Calculated properties

## hydroxylated anatase TiO2(001), with 4.7 terminal OH per nm², Cl atom (in ClMoO2; bonded to Mo) of the adsorbed product of the step O-H* + MoO2Cl2 → O-MoO2Cl* + HCl, coverage 0.78 per nm²
r2SCAN ΔSCF on r2SCAN+rVV10 geometries results
remark: its lab check passed, but had no case like this; the real surface's full reconstruction is left out; the product may have lower forms
Cl 2p3/2 XPS peak position on a binding-energy scale zeroed at the adsorbate-free surface's vacuum level and calibrated with one measured line: 204.72 eV

## amorphous Ga2O3, O atom (bonded to 3 Ga at 1.84 to 1.97 Å), defect-free, quenched sample 4
r²SCAN results
remark: such values missed their lab check; a learned potential made the glass
C_Q (e²qQ/h) of ¹⁷O: 4.65 MHz
asymmetry ηQ of the quadrupole coupling tensor: 0.66

## the aqueous cleavage of the Y-O bond of YCl2(H2O)-OY(OH)2(H2O) (a cluster model of Y2O3) by OH⁻, 3 further explicit waters, etchant at 1 mol/L, hydrolysis
ωB97M-V/SMD//B3LYP-D4 results
remark: this method missed its lab check; in ωB97M-V/SMD it lies below a neighboring minimum, so is no barrier from that side; includes the metal's uptake of water; the metal may hold too few waters; forms with a further bridge, which can be much lower, were left out
ΔG(separated reactants → TS) at 25 °C for Y–O rupture: -41.2 kJ/mol

## amorphous HfO2 with 6.7 OH per nm², WF6 adsorbed, 1.19 nm² cell
HSE06-D3(BJ)//r2SCAN+rVV10 results
remark: not checked against measurements; includes a rearrangement of the surface; one patch of a glass that a learned potential made
energy of molecular adsorption, with negative values meaning bound: -2.37 eV

## an isolated pair of neutral Al and Ru atoms, lowest electronic state found
scalar-relativistic r2SCAN results
energy of the HOMO with the atoms 0.5 Å apart: -4.39 eV
energy of the HOMO with the atoms 0.6 Å apart: -4.49 eV
energy of the HOMO with the atoms 0.7 Å apart: -4.40 eV
energy of the HOMO with the atoms 0.8 Å apart: -3.91 eV
energy of the HOMO with the atoms 0.9 Å apart: -3.64 eV
energy of the HOMO with the atoms 1 Å apart: -3.66 eV

## gaseous Cu(iPr-amd), iPr-amd: N,N'-diisopropylacetamidinato
ωB97M-V//PBE0-D3(BJ) results
multiplicity of the most stable spin state: 1

## a-SiOC (9 at.% C, H-free, Si42C10O64 supercell), reaction Si-O + HF → Si-F + H-O of one molecule with one Si-O bond, at one typical 1.61 Å bond of the attacked SiO4 unit, leaving O shared by 2 Si with a bond angle of 122°, transition-state values
r2SCAN+rVV10 results
remark: the glass is a bond-switching model; the attacked bond doesn't fully break
partial-Hessian imaginary frequency (remaining host atoms fixed): 716 cm⁻¹
Si–O distance for the scissile bond (attacked to departing atom): 1.75 Å
distance between the attacked Si and the F of the molecule: 1.88 Å
interatomic distance between the reacting molecule's F and the migrating H: 1.12 Å
distance d(O–H) between the leaving and transferred atoms: 1.29 Å

## product complex of the vapor-phase ligand redistribution PtF6 + BH3 → PtHF5 + BH2F, triplet electronic state
r2SCAN-D4//ωB97X-D3(BJ) results
remark: not checked against measurements; strong spin-orbit coupling is left out
ΔH_298 with respect to the isolated reactants: -256.0 kJ/mol